Simulation summary

r²SCAN gives CsPbI$_2$Br [Pmmm] an a of 4.621 Å, a b-axis length of 5.868 Å, a unit cell dimension c of 8.484 Å, a crystallographic density D$_x$ of 4.864 g/cm^3 and a ⟨d$_{NN}$⟩ of 3.319 Å.